Formula  System  Theory  Remark  Result
amorphous InGaZnO_x (In/Ga/Zn molar ratio 2/3/1)  O atom (bonded to 1 In and 2 Ga at 1.85 to 2.14 Å), quenched, defect-free, sample ID 5  r2SCAN with semicore states  such values missed their lab check; a learned potential made the glass  ¹⁷O quadrupole coupling C_Q (eQV_zz/h) 4.38 MHz
amorphous In-Ga-Zn oxide (In:Ga:Zn = 2:1:3)  O atom (bonded to 3 In and 1 Zn; 2.96 Å from the defect) at an O vacancy holding one H (charge -1; as H on metal; the missing O was bonded to 2 In and 2 Zn; nearest metals Zn at 1.5 Å, In at 1.7 Å, Zn at 2.1 Å, In at 2.5 Å and In at 3.5 Å)  r²SCAN  such values missed their lab check; a learned potential made the glass; it may ionize in a larger cell; metals trap two of the electrons, and in HSE06 such forms are almost never as stable as charge +1  ¹⁷O quadrupole coupling C_Q (eQV_zz/h) 2.81 MHz; η (EFG) 0.89
amorphous form of Ga2O3  O atom (bonded to 3 Ga; 3.87 Å from the defect) at interstitial H (charge +1; as a hydroxyl; nearest metals Ga at 2.4 Å, Ga at 2.7 Å, Ga at 3.1 Å, Ga at 3.3 Å and Ga at 3.3 Å)  r²SCAN  such values missed their lab check; a learned potential made the glass  ¹⁷O quadrupole coupling C_Q (eQV_zz/h) 4.51 MHz; η (EFG) 0.71
amorphous gallium zinc oxide with an atomic Ga:Zn ratio of 1:5  O atom (bonded to 1 Ga and 2 Zn at 1.80 to 1.98 Å), quenched, defect-free, sample ID 6  r2SCAN with semicore states  such values missed their lab check; a learned potential made the glass  ¹⁷O quadrupole coupling C_Q (eQV_zz/h) 4.33 MHz
amorphous gallium zinc oxide with an atomic Ga:Zn ratio of 1:2  O atom (bonded to 1 Ga and 2 Zn; 3.15 Å from the defect) at an O vacancy with one H 2.1 Å away (charge +1; as H on metal; the missing O was bonded to 3 Ga; the metals nearest to the vacant site are Ga at 1.9 Å, Ga at 2.2 Å, Ga at 2.4 Å, Zn at 2.6 Å and Zn at 2.7 Å)  LAK on r2SCAN geometries  such values missed their lab check; a learned potential made the glass; the sign means little, as η is near 1  ¹⁷O quadrupole coupling C_Q (eQV_zz/h) 4.89 MHz
amorphous gallium zinc oxide with an atomic Ga:Zn ratio of 2:1  O atom (bonded to 2 Ga and 1 Zn; 2.89 Å from the defect) at interstitial H (charge -1; as a hydroxyl; nearest metals Ga at 2.4 Å, Ga at 2.4 Å, Ga at 2.6 Å, Ga at 2.9 Å and Ga at 3.0 Å)  LAK on r2SCAN geometries  such values missed their lab check; a learned potential made the glass; metals trap two of the electrons; includes a lasting rearrangement of the glass  ¹⁷O quadrupole coupling C_Q (eQV_zz/h) 3.83 MHz
amorphous In-Ga oxide (In:Ga = 3:1)  O atom (bonded to 2 In and 1 Ga; 2.89 Å from the defect) at interstitial H (charge +1; as a hydroxyl; nearest metals Ga at 2.4 Å, In at 2.6 Å, In at 2.7 Å, In at 2.9 Å and In at 3.1 Å)  r²SCAN  such values missed their lab check; a learned potential made the glass  ¹⁷O quadrupole coupling C_Q (eQV_zz/h) 6.29 MHz; η (EFG) 0.42
amorphous indium zinc oxide with an atomic In:Zn ratio of 2:1  O atom (bonded to 3 In and 1 Zn; 3.21 Å from the defect) at interstitial H (charge -1; as H on metal; nearest metals In at 1.7 Å, Zn at 1.8 Å, In at 2.1 Å, In at 3.3 Å and In at 3.4 Å)  r²SCAN  such values missed their lab check; a learned potential made the glass; usually not the lowest form at this charge; the sign means little, as η is near 1  ¹⁷O quadrupole coupling C_Q (eQV_zz/h) -2.25 MHz; η (EFG) 0.91
amorphous gallium zinc oxide with an atomic Ga:Zn ratio of 1:1  O atom (bonded to 1 Ga and 2 Zn; 3.32 Å from the defect) at an O vacancy holding one H (charge -1; as H on metal; the missing O was bonded to 1 Ga and 3 Zn; nearest metals Ga at 1.8 Å, Zn at 2.6 Å, Zn at 2.6 Å, Zn at 2.7 Å and Ga at 2.8 Å)  LAK on r2SCAN geometries  such values missed their lab check; a learned potential made the glass; metals trap two of the electrons; includes a lasting rearrangement of the glass  ¹⁷O quadrupole coupling C_Q (eQV_zz/h) 4.52 MHz
amorphous InGaZnO_x (In/Ga/Zn molar ratio 5/1/6)  O atom (bonded to 4 In; 2.67 Å from the defect) at an O vacancy holding one H (charge -1; as H on metal; the missing O was bonded to 2 In and 2 Zn; nearest metals Zn at 2.0 Å, In at 2.0 Å, Zn at 2.2 Å, In at 2.4 Å and Zn at 3.1 Å)  HSE06 on r2SCAN geometries  such values missed their lab check; a learned potential made the glass; it may ionize in a larger cell; metals trap two of the electrons, and in HSE06 such forms are almost never as stable as charge +1  ¹⁷O quadrupole coupling C_Q (eQV_zz/h) -2.27 MHz
amorphous indium gallium oxide with an atomic In:Ga ratio of 1:5  O atom (bonded to 2 In and 1 Ga; 2.92 Å from the defect) at an O vacancy holding one H (charge +1; as H on metal; the missing O was bonded to 1 In and 2 Ga; nearest metals Ga at 1.7 Å, Ga at 1.8 Å, In at 2.6 Å, Ga at 3.3 Å and In at 3.7 Å)  LAK on r2SCAN geometries  such values missed their lab check; a learned potential made the glass  ¹⁷O quadrupole coupling C_Q (eQV_zz/h) 4.52 MHz
amorphous indium gallium oxide with an atomic In:Ga ratio of 1:2  O atom (bonded to 1 In and 2 Ga; 3.75 Å from the defect) at interstitial H (charge -1; as a hydroxyl; nearest metals Ga at 2.4 Å, Ga at 2.4 Å, Ga at 2.5 Å, Ga at 2.7 Å and In at 2.9 Å)  r²SCAN  such values missed their lab check; a learned potential made the glass; metals trap two of the electrons, and in HSE06 such forms are almost never as stable as charge +1; includes a lasting rearrangement of the glass  ¹⁷O quadrupole coupling C_Q (eQV_zz/h) 4.53 MHz; η (EFG) 0.27
amorphous InGaZnO_x (In/Ga/Zn molar ratio 1/1/4)  O atom (bonded to 2 Ga and 1 Zn; 3.97 Å from the defect) at an O vacancy (charge 0; the missing O was bonded to 3 Zn; nearest metals Zn at 1.6 Å, Zn at 1.7 Å, Zn at 2.1 Å, Zn at 3.0 Å and Zn at 3.0 Å)  HSE06 on r2SCAN geometries  such values missed their lab check; a learned potential made the glass  ¹⁷O quadrupole coupling C_Q (eQV_zz/h) 4.54 MHz
amorphous InGaZnO_x (In/Ga/Zn molar ratio 3/1/1)  O atom (bonded to 1 In, 1 Ga and 2 Zn; 2.99 Å from the defect) at an O vacancy with one H 3.6 Å away (charge -1; as H on metal; the missing O was bonded to 2 In and 1 Zn; the metals nearest to the vacant site are In at 1.6 Å, In at 2.1 Å, In at 2.2 Å, Zn at 2.6 Å and Zn at 3.1 Å)  LAK on r2SCAN geometries  such values missed their lab check; a learned potential made the glass; it may ionize in a larger cell; metals trap two of the electrons, and in HSE06 such forms are almost never as stable as charge +1  ¹⁷O quadrupole coupling C_Q (eQV_zz/h) 1.52 MHz
amorphous indium zinc oxide with an atomic In:Zn ratio of 5:1  O atom (bonded to 4 In at 2.13 to 2.41 Å), quenched, defect-free, sample ID 4  r2SCAN with semicore states  such values missed their lab check; a learned potential made the glass  ¹⁷O quadrupole coupling C_Q (eQV_zz/h) -3.34 MHz
amorphous InGaZnO_x (In/Ga/Zn molar ratio 1/4/1)  O atom (bonded to 3 Ga; 2.74 Å from the defect) at an O vacancy holding one H (charge -1; as H on metal; the missing O was bonded to 2 Ga and 1 Zn; nearest metals Zn at 1.6 Å, Ga at 1.7 Å, Ga at 1.9 Å, Ga at 3.2 Å and Ga at 3.2 Å)  r²SCAN  such values missed their lab check; a learned potential made the glass; metals trap two of the electrons, and in HSE06 such forms are almost never as stable as charge +1  ¹⁷O quadrupole coupling C_Q (eQV_zz/h) 6.11 MHz; η (EFG) 0.39
amorphous indium gallium oxide with an atomic In:Ga ratio of 2:1  O atom (bonded to 2 In and 1 Ga; 3.71 Å from the defect) at an O vacancy (charge 0; the missing O was bonded to 2 In and 1 Ga; nearest metals In at 1.9 Å, In at 2.1 Å, Ga at 2.2 Å, In at 3.6 Å and In at 3.6 Å)  HSE06 on r2SCAN geometries  such values missed their lab check; a learned potential made the glass; it may ionize in a larger cell  ¹⁷O quadrupole coupling C_Q (eQV_zz/h) 4.44 MHz
amorphous InGaZnO_x (In/Ga/Zn molar ratio 5/1/3)  O atom (bonded to 2 In and 2 Zn; 2.72 Å from the defect) at an O vacancy holding two H (charge 0; as two H on metals; the missing O was bonded to 2 In, 1 Ga and 1 Zn; nearest metals Zn at 2.1 Å, Ga at 2.1 Å, In at 2.2 Å, In at 2.3 Å and In at 3.4 Å)  HSE06 on r2SCAN geometries  such values missed their lab check; a learned potential made the glass  ¹⁷O quadrupole coupling C_Q (eQV_zz/h) -3.34 MHz
low-density amorphous structure of InGaZnO4 at 5.24 grams per cubic centimetre  O atom (bonded to 1 Ga and 2 Zn; 2.79 Å from the defect) at an O vacancy (charge 0; the missing O was bonded to 2 Ga and 1 Zn; nearest metals Ga at 1.3 Å, Ga at 1.5 Å, Zn at 3.1 Å, Ga at 3.9 Å and In at 3.9 Å)  HSE06 on r2SCAN geometries  such values missed their lab check; a learned potential made the glass; the sign means little, as η is near 1  ¹⁷O quadrupole coupling C_Q (eQV_zz/h) -4.76 MHz
amorphous indium zinc oxide with an atomic In:Zn ratio of 1:2  O atom (bonded to 1 In and 3 Zn; 3.95 Å from the defect) at interstitial H (charge +1; as a hydroxyl; nearest metals Zn at 2.5 Å, In at 2.6 Å, Zn at 2.6 Å, Zn at 2.6 Å and In at 3.0 Å)  r²SCAN  such values missed their lab check; a learned potential made the glass; includes a lasting rearrangement of the glass  ¹⁷O quadrupole coupling C_Q (eQV_zz/h) 2.66 MHz; η (EFG) 0.75
amorphous InGaZnO_x (In/Ga/Zn molar ratio 10/1/1)  O atom (bonded to 3 In at 2.04 to 2.15 Å), quenched, defect-free, sample ID 7  LAK on r2SCAN geometries  such values missed their lab check; a learned potential made the glass  ¹⁷O quadrupole coupling C_Q (eQV_zz/h) 4.97 MHz
amorphous indium zinc oxide with an atomic In:Zn ratio of 1:3  O atom (bonded to 2 In and 2 Zn; 2.59 Å from the defect) at an O vacancy holding one H (charge -1; as H on metal; the missing O was bonded to 1 In and 3 Zn; nearest metals In at 1.5 Å, Zn at 1.8 Å, Zn at 1.9 Å, Zn at 2.2 Å and In at 3.3 Å)  LAK on r2SCAN geometries  such values missed their lab check; a learned potential made the glass; it may ionize in a larger cell; metals trap two of the electrons, and in HSE06 such forms are almost never as stable as charge +1; the sign means little, as η is near 1  ¹⁷O quadrupole coupling C_Q (eQV_zz/h) -1.79 MHz
amorphous In-Ga-Zn oxide (In:Ga:Zn = 1:3:2)  O atom (bonded to 1 In and 2 Zn; 3.24 Å from the defect) at interstitial H (charge +1; as a hydroxyl; nearest metals Zn at 2.4 Å, In at 2.5 Å, Zn at 2.6 Å, Ga at 2.8 Å and Zn at 3.5 Å)  r²SCAN  such values missed their lab check; a learned potential made the glass; the sign means little, as η is near 1  ¹⁷O quadrupole coupling C_Q (eQV_zz/h) 2.71 MHz; η (EFG) 1
amorphous InGaZnO_x (In/Ga/Zn molar ratio 3/2/1)  O atom (bonded to 1 In, 1 Ga and 2 Zn; 3.49 Å from the defect) at an O vacancy (charge +2; the missing O was bonded to 1 In, 2 Ga and 1 Zn; nearest metals Zn at 2.4 Å, Ga at 2.5 Å, In at 2.8 Å, Ga at 2.9 Å and Ga at 3.5 Å)  r²SCAN  such values missed their lab check; a learned potential made the glass  ¹⁷O quadrupole coupling C_Q (eQV_zz/h) -1.95 MHz; η (EFG) 0.83